{"formula": "Cu", "sg": "Fm-3m", "case": "cleavage through a sheet of interstitial B in the (111) plane, 4.52 B per nm² or 1 per 4 primitive cells of the plane, neutral cell, cut between atomic planes 2.06 Å apart", "xc": "PBEsol on rescaled r2SCAN geometries", "remark": "not checked against measurements; a lower form of the guests in the crystal wasn't tried", "change in the relaxed work of separation per B atom (its segregation energy from the crystal to the new surface, negative if it embrittles) [eV]": -0.32, "relative change in the relaxed work of separation (from the pure crystal's) [%]": -7.1}